Computed values

## HfPt₄S₁₀ (C2/m)
GW (G0W0@r2SCAN) results
calculated E_gap: 1.63 eV

## OSb₂Sr₄ (I4mm), uniaxially strained by +1% along [001]
MN12-SX results
calculated E_gap: 1.67 eV